Calculated properties

Ca15Zn4BeO20 (P1) was studied in r2SCANh, where its formation energy from the elements equals -2.80 eV/atom.

Within r2SCANh, C15 N1 Si16 (Cm) is found to have a density of 3.24 g/cc and an E_hull (compound itself excluded from the hull) of 67 meV per atom.

Within r2SCAN+U, Ag23 Ba1 Cd1 F48 Ni7 (P1̄) is found to have an energy by which FM order is favored over the best competing order of -53 meV per magnetic atom.

Nb2 O3 V1 (P4/mmm) was studied in GGA-PBEsol, where its formation energy from the elements equals -2.08 eV/atom.